Computed values

Formula, Symmetry, Method, Splitting of the conduction edge between the spins by G0W0 from HSE06 with spin-orbit coupling [eV], Band gap by G0W0 from HSE06 with spin-orbit coupling [eV], Margin from the conduction edge up to the lowest empty d level by G0W0 from HSE06 with spin-orbit coupling [eV]
orthorhombic Mn2BaO3, Immm, spin-polarised G0W0 from HSE06 (with PBE+U's spin-orbit coupling added), 0.00, 3.27, 1.64